First-principles data

With PET-OMAD-S (machine-learned potential), we obtain for orthorhombic As2Ga4PSb (Pmm2, #25) an elastic Debye temperature of 303.9 K.

With DFT (PBEsol), we obtain for tetragonal BeLi2SiTe4 (I-4, #82) an elastic Debye temperature of 199.6 K.

With DFT (PBEsol), we obtain for orthorhombic AlAs2Ga2N (Imm2, #44) an elastic Debye temperature of 390.8 K.

With PET-OMat-S (machine-learned potential), we obtain for monoclinic AlInSSe2 (Cc, #9) an elastic Debye temperature of 206.6 K.

With DFT (PBEsol), we obtain for trigonal Cd2MgSeTe2 (P3m1, #156) an elastic Debye temperature of 175.9 K.

With DFT (PBEsol), we obtain for orthorhombic CdO3Sr2 (Immm, #71) an elastic Debye temperature of 364.7 K.

Calculations on ScGaAl2N4 (P3m1) with DFT (LDA) yield an elastic Debye temperature of 660.0 K.

Calculations on trigonal MgPb2SSe2 (P-3m1, #164) with DFT (PBEsol) yield an elastic Debye temperature of 235.8 K.